Compound	Symmetry	System	Theory	Remark	Result
Si (Fd-3m) with Sn on 0.463% of the Si sites (2.3×10²⁰ cm⁻³)	-	periodic array of neutral dopants, at the undoped r2SCAN lattice, no spin-orbit coupling	r²SCAN	not checked against measurements	doping-induced valence band edge shift (aligned at the host cores) 0.010 eV; spectral weight retained by the valence band edge 99 %; Sn-projected weight of the valence-band edge 1.3 %; shift of the conduction band minimum on doping, referenced to the host atomic cores 0.000 eV; spectral weight PKm(k) of the conduction band edge state 100 %; Sn contribution to the conduction band minimum 0.7 %
monoclinic (P21/c) HfO2 with Si on 6.25% of the cation sites	-	clamped to the polar phase's (111) plane at -3% biaxial strain, in its own lowest orientation, one quasi-random Hf30Si2O64 cell	LDA	not checked against measurements; the monoclinic phase is strongly distorted	shortest lattice parameter of the pseudocubic cell 4.940 angstrom; intermediate pseudocubic lattice parameter 5.067 angstrom; max(apc, bpc, cpc) 5.268 angstrom
Si(100)-2×1 surface saturated with H–Si–Si–OH dimers, all oriented the same way within a row	-	N atom (in C12H33HfN4; bonded to H, 2 C and Hf) of reacted Hf(NEtMe)4 (turned into C12H33HfN4 (with H from the slab, on O)), surface coverage 0.42 nm⁻²	PBEsol ΔSCF on r²SCAN+rVV10 geometries	not checked against measurements; other products may be lower	N 1s BE shift with respect to N attached to 2 C and one Hf in gas-phase tetrakis(ethylmethylamino)hafnium 1.47 eV
the reaction CH3CH* → CH3C* + H* on Mo/Si-terminated tetragonal MoSi2(110)	-	-	rev-vdW-DF2	-	r(C···H) of the scissile bond in the transition structure 1.56 angstrom; transition-state imaginary-mode wavenumber with immobile slab atoms, sign dropped 805 1/cm; net charge on the adsorbate at the saddle point (Bader partitioning) -1.52 e; zero-point energy correction to the forward activation energy -0.10 eV
gaseous Sn(O2CH)2	-	name: bis(formato)tin	binary-encounter-Bethe (BEB) theory on Hartree-Fock orbitals with an ωB97M-V threshold	not checked against measurements	10 eV total electron ionisation (EI) cross-section 0.0380 Å²; 12 eV total electron ionisation (EI) cross-section 0.355 Å²; 15 eV total electron ionisation (EI) cross-section 1.16 Å²; 20 eV total electron ionisation (EI) cross-section 3.15 Å²; 30 eV total electron ionisation (EI) cross-section 6.88 Å²; 50 eV total electron ionisation (EI) cross-section 10.4 Å²
atomic Ir adsorbed on Ir(111) precovered with 16.5 Si per nm²	-	1.03 nm² cell	rev-vdW-DF2	this method missed its lab check on clean surfaces; the surface itself rearranges; the layer has a lower arrangement that the search missed; the layer is metastable	ΔEf (reference: Ir(s)) -0.76 eV; change in E_ads with respect to the pristine surface (positive = less strongly bound) -2.59 eV
single molybdenum atom on the (111) face of copper	-	-	transition-state theory on r²SCAN+rVV10	this method missed its lab check on barriers; only a scale, as the barrier is under 3 kT	single-path hopping rate in the most favourable direction at 25 °C 5.2e+11 s⁻¹; single-path hopping rate in the most favourable direction at 100 °C 6.1e+11 s⁻¹; single-path hopping rate in the most favourable direction at 250 °C 7.3e+11 s⁻¹; single-path hopping rate in the most favourable direction at 400 °C 8.1e+11 s⁻¹
Al/Ni-terminated NiAl(110) with one Al atom 2.1 Å below the surface replaced by S	-	-	RPBE on rescaled rev-vdW-DF2 geometries	the same calculation in rev-vdW-DF2 missed its lab check on pure metals	substitutional formation energy E_f (μ_S from gaseous H2S minus H2, μ_Al from bulk solid Al) 2.55 eV; energy change on moving the impurity to this site from an equivalent site 4.2 Å below the surface -0.29 eV
corundum (Al2O3)	-	yttrium-on-aluminum substitution	DD-RSH-CAM	-	minimum stable charge state -2 e
gaseous Co(CO)2	-	name: dicarbonylcobalt	r²SCAN-D4//ωB97X-D3(BJ)	not checked against measurements; the double hybrid and the other functionals disagree	vertical electron affinity EA_v 0.83 eV
aqueous-phase Si-N cleavage by HF + H3PO4 in SiF3-NHSiH3 (SiN cluster model)	-	explicit solvation by 3 extra waters, 1 molar etchant in preassociated form, associative channel	r²SCAN-D4/SMD//B3LYP-D4	this method missed its lab check; no saddle was found, so a constrained structure stands in for it	ΔG‡ of TS4 (Si–N bond scission) measured from the separated reactants at 25 °C -15.0 kJ/mol
the gas-phase dissociative ionization e⁻ + WO2(OMe)2 → WO2(OMe)⁺ + OCH3 + 2 e⁻	-	-	PBE0-D3(BJ)//ωB97X-D3(BJ)	not checked against measurements	thermochemical threshold Eth(0 K) 13.20 eV
tantalum carbide Ta2C	P-3m1	vacancy-assisted molybdenum migration, occupying the Ta lattice site, associated with a missing Ta atom	r²SCAN	not checked against measurements	Eb(solute–vacancy), with Eb > 0 for attraction 0.14 eV
O vacancy with added F near the interface of SiO2 on the polar faces of 4H-SiC	-	0.9 Å from interface 1 on the amorphous SiO2 side, Si-face (0001) 4H-SiC/SiO2 interface	HSE	one site in one model; not checked against measurements	Eb(F) at constant q = +1 (vs. free F atom, Eb > 0 means bound) 6.94 eV; Eb(F) at constant q = 0 (vs. free F atom, Eb > 0 means bound) 3.92 eV; binding energy relative to an isolated F atom (positive if bound) with the Fermi level at the 4H-SiC valence band maximum 6.00 eV; F removal energy referenced to the free atom at EF = (Ec + Ev)/2 of 4H-SiC (positive if bound) 5.13 eV
gas-phase ligand exchange Ir(C2H4)2Cp + Al(CH3)3 → Ir(C2H4)2(CH3) + Al(CH3)2Cp	-	-	ωB97M-V on a saddle from the learned potential OrbMol-v2	not checked against measurements; DFT didn't confirm this saddle	Eel(TS) − Eel(separated reactants) for singlet step 1 of 2 140.6 kJ/mol
bare monoclinic HfO2(001)	-	Cl atom (in Cl3Ti; bonded to Ti) of reacted TiCl4 (split into Cl3Ti (on Hf and O) and Cl (on Hf)), coverage 0.95 per nm²	r²SCAN+rVV10	the surface is metastable, as it has a lower form; other products may be lower	Cl–Ti bond length 2.19 angstrom; Δz above the uppermost heavy atom of the adsorbate-free surface 2.8 angstrom